DFT results

Sn(OH)Br in No. 137
functional: r²SCAN+rVV10
formation energy from the elements: -1.06 eV atom⁻¹

PAt3O4 in Pbcn
functional: r²SCAN+rVV10
formation energy from the elements: -1.12 eV atom⁻¹

BaNiTeO6 in No. 149
functional: r²SCAN+U
formation energy from the elements: -1.64 eV atom⁻¹

Mn2Pd in No. 227
functional: r2SCAN
formation energy from the elements: -0.03 eV atom⁻¹

BiGaO2(CO3) in No. 14
functional: r²SCAN+rVV10
formation energy from the elements: -1.68 eV atom⁻¹

BaHfN2 in No. 129
functional: r2SCAN
formation energy from the elements: -1.57 eV atom⁻¹

NbV2O6 in No. 4
functional: r²SCAN+U
formation energy from the elements: -2.70 eV atom⁻¹

Ca3IrO5 in No. 62
functional: r2SCAN
formation energy from the elements: -2.42 eV atom⁻¹

Ba3YInSb4 in No. 194
functional: r2SCAN
formation energy from the elements: -0.90 eV atom⁻¹

BaCrNb4O8 in No. 83
functional: r2SCAN
formation energy from the elements: -2.65 eV atom⁻¹

In2Te3 in No. 10
functional: r²SCAN+rVV10
formation energy from the elements: -0.40 eV atom⁻¹
lab value: In2Te3 (F-43m): formation enthalpy -191.7 kJ/mol, or -0.3974 eV/atom

ErNi2ScO5 in No. 13
functional: HSE06
formation energy from the elements: -2.71 eV atom⁻¹

Fe2TiO5 in No. 36
functional: r²SCAN+U
formation energy from the elements: -2.13 eV atom⁻¹
lab value: Fe2TiO5 (pseudobrookite, Cmcm): formation enthalpy -1753.5 kJ/mol, or -2.2717 eV/atom (298 K)

Ga2HfTaN5 in Pca21
functional: r2SCAN
formation energy from the elements: -1.05 eV atom⁻¹

Ir3O5 in P21/c
functional: r2SCAN
formation energy from the elements: -0.80 eV atom⁻¹

Cu8Cr4Ge3O16 in No. 10
functional: r²SCAN+U
formation energy from the elements: -1.55 eV atom⁻¹